Simulation summary

r²SCAN predicts that Ta2TiSi6 (C222) has a density of 7.484 g/cm³, a mean distance to the nearest neighbour of 2.557 Å, a lattice constant a of 4.744 Å, a lattice constant b of 8.247 Å, a lattice constant c of 6.559 Å and a mean distance from the Ta site to its 10 nearest neighbours of 2.690 Å.

MS1 gives Hf2MoSb (P4/mmm) a volume of 19 Å³/atom.

GGA-PBEsol gives AlIn2N2As (P3m1) a shear modulus (Hill average) of 29.83 GPa, a Young's modulus (Hill average) of 81.49 GPa, an elastic constant C11 of 142.1 GPa, an elastic constant C12 of 77.83 GPa, an elastic constant C13 of 72.99 GPa and an elastic constant C33 of 185.4 GPa.

r²SCAN gives Ag6SrF8 (R-3) (remark: doubtful: it relaxed to a cell whose proportions differ from the given one's by over 8%) a static permittivity of 10.